Simulation summary

[HSE] monoclinic SnSi₂Ge [Cm]: mixing energy relative to SnSi₃ and SnGe₃ in the Cm structure = 10.03 meV atom⁻¹
[vdW-DF3-opt2] monoclinic Sn₂SiGe₅ [Cm]: mixing energy relative to SnSi₃ and SnGe₃ in the Cm structure = -1.300 meV atom⁻¹